Simulation summary

| compound | space group | system | theory | remark | result |
|---|---|---|---|---|---|
| CH$_2$CH(O)CCH* → CHCCH(CH)O* + H* on Rh(100) | - | - | rev-vdW-DF2 | - | r(C···H) of the scissile bond in the transition structure 1.64 angstrom; absolute value of the transition-state imaginary frequency, frozen slab 779 cm⁻¹; Q$_{ads}$^TS (Bader, net) -0.88 e; zero-point energy correction to the forward activation energy -0.14 eV |
| monoclinic ZrO$_2$ | P2$_1$/c, no. 14 | substitutional Ca on the Zr site (Ca$_{Zr}$), charge -1, spin 1/2, about C1 symmetry, nucleus: Zr with 7 O at 2.03 to 2.31 Å, 4.55 Å from the atom with the most spin | r2SCAN on HSE06 geometries | this charge is never the stable one | e²qQ/h (⁹¹Zr) -24.4 MHz; spin-up minus spin-down electron count in the atom's Voronoi cell -0.001 electrons |
| [Ir(C$_3$H$_4$N$_2$)(OH)(H$_2$O)$_4$]2+ in water | - | octahedral, singlet, ligand bound by 1 ring N, protonated at ring N; ligand, in any protonation state: pyrazole | ωB97M-V/SMD//B3LYP-D4 with no outer waters | - | Ir-N(ring) bond order (Wiberg) 0.53; WBI of the Ir–O(hydroxide) bond 0.57; lowest Ir–O(H2O) WBI 0.28; maximum iridium–water bond order (Wiberg) 0.38 |
| interstitial Mo in amorphous As$_2$Se$_3$ | - | charge +1, mean over cells | HSE06 on r2SCAN geometries | the same calculation in r2SCAN missed its lab check; a learned potential made the glass; a saddle is unconfirmed; the guest binds to a flaw of the glass in some cells; a lower path may be missing; an electronic state is unsure | E$_m$ (10 Å, from lowest-energy site) 2.91 eV |